DFT results

With r2SCAN, we obtain for Ag1 Au4 La1 (F-43m) a mean Bader atomic volume of lanthanum of 20.5 Å³, a mean Bader atomic volume of silver of 20.7 Å³ and a mean Bader atomic volume of gold of 20.4 Å³.
Calculations on Y3InN2 (P63/mmc) with r2SCAN yield a volume of 19 Å³ per atom.
With r2SCAN+rVV10, we obtain for CsTlI2Br6 (P-1) a ΔE_hull of 45 meV/atom, an E_coh per atom of 2.15 eV atom⁻¹, a density of 4.57 g/cm3 and a heat of formation with spin-orbit effects included of -0.655 eV atom⁻¹.
With r2SCAN+rVV10, we obtain for C22H14N4O4 (P-1) a C44 of 8.9 GPa, a C55 of 5.5 GPa, a C66 of 24.7 GPa, a C14 of 1.1 GPa, a C15 of -0.6 GPa and a C16 of -14.0 GPa.
With r2SCAN, we obtain for Mo1 Ru1 V1 W1 (F-43m) a λ_dip (reflectance) of 670 nm and a reflectance at the local minimum of the reflection spectrum of 59 %.
Calculations on In2 Y3 Zn1 (P-3m1) with r2SCAN yield a B_0 of 64 GPa.
With r2SCAN, we obtain for Fe5 Pt1 (Cmmm) an electronic DOS at the Fermi energy of 0.38 per eV per atom.
With r2SCAN+U, we obtain for Co1 K1 O8 S2 (P-1) an average spin moment per Co atom including induced moments of 4 μB.
With r2SCAN, we obtain for Ni1 P1 Y2 (Amm2) an Y 4d projected DOS at the Fermi level (states/eV per Y atom) of 0.82, a Ni 3d projected DOS at the Fermi level (states/eV per Ni atom) of 0.40 and a P 3p projected DOS at the Fermi level (states/eV per P atom) of 0.097.
Calculations on K5 P1 Po1 (P4/mmm) with r2SCAN+rVV10 yield an electron effective mass m* of 0.20 m0.
With r2SCAN, we obtain for Cu3 Rh1 Sb4 Sr2 (P-4m2) a D(E_F) with spin-orbit interaction of 0.36 per eV per atom.
Calculations on La2ScIr4Ga3 (P-4m2) with r2SCAN yield a Drude plasma frequency of 3.14 eV, an rms Fermi velocity ⟨v_F²⟩^(1/2) of 3.65 ×10⁵ m/s, a resistivity–mean free path product (ρλ) of 19.3 ×10⁻¹⁶ Ω m², a smallest principal plasma frequency of 2.96 eV, a maximum plasma energy ħω_p of 3.48 eV and a ρ × λ (best axis) of 17.0 ×10⁻¹⁶ Ω m².